Calculated properties

At the r2SCAN meta-GGA level, ZrSc4P5 in P6_3/mmc shows a formation energy of -1.66 eV/atom. At the HSE06 hybrid DFT level, Ga2HgGeP4 in Pmn2_1 shows a formation energy of -0.26 eV/atom. According to r2SCAN meta-GGA, Lu2NiP2 in P63/mmc has a formation energy of -1.48 eV/atom. According to DFT (PBEsol), MoNbCN in Pmm2 has a formation energy of -0.73 eV/atom.